- the reaction Hf(NH3)F2* → Hf(NH2)F2* + H* on Hf/N-terminated HfN(100): harmonic transition-state theory on optB88-vdW//rev-vdW-DF2 (remark: the same calculation in rev-vdW-DF2 missed its lab check on barriers; the barrier may be too low, as DFT didn't follow the whole path) log10 of the forward rate constant in s⁻¹ at 200 °C 7.4, log10 of the forward rate constant in s⁻¹ at 300 °C 8.1, log10 of the forward rate constant in s⁻¹ at 400 °C 8.7, log10(k_rev/s⁻¹) at 300 °C, per site at unit coverages -2.1
- amorphous In-Zn oxide (In:Zn = 1:3), H atom (neighbours Zn at 1.63 Å (which has 4 O), Zn at 1.71 Å (4 O); nearest O at 2.35 and 2.51 Å) at an O vacancy with one H 2.1 Å away (charge -1; as H on metal; the missing O was bonded to 2 In and 2 Zn; the metals nearest to the vacant site are Zn at 1.7 Å, In at 2.0 Å, Zn at 2.3 Å, In at 2.6 Å and Zn at 2.6 Å): LAK on r2SCAN geometries (remark: such values missed their lab check, which had only other elements; a learned potential made the glass; it may ionize in a larger cell; metals trap two of the electrons, and in HSE06 such forms are almost never as stable as charge +1) quadrupolar coupling C_Q(²H) 0.090 MHz, quadrupole asymmetry parameter η 0.10
- Ruddlesden-Popper Sr4Ti3O10 with 1 Ba for Sr in 2 formula units, stress-free, space group Amm2, the ideal Ruddlesden-Popper cell's axes a ≤ b, single domain at 0 K and fixed strain: DFT (PBEsol) (remark: the same calculation in r2SCAN+rVV10 missed its lab check; a very soft mode makes the permittivity uncertain along one axis; functionals disagree over twofold along one direction) min. principal dielectric constant (static) 41.3, median eigenvalue of the static permittivity tensor εs 1080, static dielectric constant κ along the highest-permittivity principal axis 2010
- alpha-Al2O3 (R-3c), interstitial C, in its lowest form at each charge: hybrid DFT (HSE06) (remark: a doubtful state; not checked against measurements) (0/-) thermodynamic transition level above the valence band edge 4.90 eV, pressure derivative of the (0/-1) level position above the valence-band maximum 7 meV/GPa, pressure coefficient of the (0/-1) transition level relative to the conduction band, as depth below the CBM 44 meV/GPa
- α-In2Se3-type Ga2SeTe2 monolayer ordered Te-Ga-Se-Ga-Te upward, six-coordinated metals, centred central anion, AbCaB sequence, ferroelectric-phase cell: DFT-LDA (remark: not checked against measurements; the gap closes away from the polar form, so it's sensitive to the k-mesh) ΔE_tot w.r.t. the polar polymorph 507.99 meV per 5-atom cell
- alpha-quartz SiO2 (P3221), C on O's site next to Ge on Si's site, in its lowest form at each charge: hybrid DFT (HSE06) (remark: the supercell may bias an open shell's anisotropy; not checked against measurements) lowest diagonal component of the elastic dipole tensor in its principal axes, for charge state -1 and a Fermi level at the valence band edge (positive if it swells the crystal) -0.5 eV, intermediate principal value of the force dipole tensor (elastic dipole, positive for dilation of the crystal) in the -1 charge state, EF at the valence band top 1.3 eV, P_max(q = -1, EF = E_VBM), largest eigenvalue of the elastic dipole tensor (positive = expansion) 6.3 eV
- the aqueous cleavage of the Si-Ge bond of SiH2(GeH3)-GeH3 (a cluster model of SiGe) by OH⁻, 1 further explicit water, etchant at 1 mol/L, an alternative to the lowest path found, direct path with no adduct: DLPNO-CCSD(T)/CBS//B3LYP-D4 plus ωB97M-V/SMD solvation (remark: this method missed its lab check; with so few waters the barrier may be far off; ωB97M-V's barriers for Ge and SiGe are far above those from measured etch rates) Gibbs free energy barrier at 25 °C (largest rise from the reactants or any preceding minimum) 46.7 kJ/mol
- rutile-type TiO2 with 1 Nd and 1 Ta substituted on the Ti sublattice per 16-formula-unit cell, lowest in energy of the arrangements tried, relaxed to σij = 0, Cm space group: r2SCAN+rVV10 (remark: not checked against measurements; the rutile cell is partly reconstructed; the rutile cell can't hold a distortion that may lower it) ECoN(Nd) 6.1, maximum displacement d_max of Nd from its ideal site 0.44 Å, mean Ta–X distance (X = bonded atom) 1.981 Å, d_min of Ta bonds 1.918 Å, ECoN(Ta) 5.9, maximum displacement d_max of Ta from its ideal site 0.10 Å
- Ta diffusion along the Σ = 9 (114)[1-10] symmetric tilt boundary in body-centered cubic Mo: DFT (r2SCAN) (remark: this method missed its lab check) segregation energy from the Mo lattice interior, most stable bulk site as reference (negative = stable segregation) -0.40 eV
- gas-phase dissociative ionization e⁻ + AlH(SMe) → AlH + SMe⁺ (rearranged) + 2 e⁻: B2GP-PLYP-D3(BJ)//ωB97X-D3(BJ) (remark: not checked against measurements) thermochemical threshold Eth(0 K) 10.32 eV
- CdCl2 on SnSe2 (antiparallel heterobilayer, AbC BaC stacking), stacking listed bottom to top, anions in uppercase, layers strained to a common in-plane lattice constant: r2SCAN+rVV10 (remark: not checked against measurements) E_VBM − E_vac(top) at 0.25 of the way from Γ to M -6.269 eV, VBM weight on layer 1 from the bottom 100 %, VBM weight on layer 2 from the bottom 0.00 %, vacuum-aligned CBM at M (top-side vacuum reference) -5.181 eV, share of the CBM partial charge density in layer 1 from the bottom 99 %, share of the CBM partial charge density in layer 2 from the bottom 1 %
- amorphous InGaZnO4 with a surface OH density of 6.9 nm⁻², adsorbed product of the step O-Zr(NMe2)3* + H2O → O-Zr(NMe2)2(OH)* + HNMe2 (earlier: Zr(NMe2)4 binds at O-H and loses NMe2 as HNMe2), coverage 0.86 × 10¹⁴ cm⁻²: r2SCAN on r2SCAN+rVV10 geometries (remark: one small patch, and a learned potential made the glass; the surface is metastable, as it has a lower form; the product may have lower forms) adsorbate-induced vacuum level shift relative to the adsorbate-free surface -0.47 eV